- gas-phase reaction [Sn(OtBu)2]2 → 2 Sn(OtBu)2: a collision-limit estimate on ωB97M(2)//PBE0-D3(BJ) (remark: not checked against measurements) log10 of an upper bound on the high-pressure rate constant in s⁻¹ (200 °C) 2.3, log10 of an upper bound on the high-pressure rate constant in s⁻¹ (300 °C) 5.5, log10 of an upper bound on the high-pressure rate constant in s⁻¹ (400 °C) 7.8